Calculated properties

Task: estimate the HISS result for H_i in a-InGaZnO₄ (structure 5, 168 atoms per cell, E_F = E_C, μ = ½E(H₂)) (remark: a learned potential made the glass; not checked against measurements).
Answer: defect formation energy at the lowest-energy site (q = -1, only the hydride counted for q = -1) 0.06 eV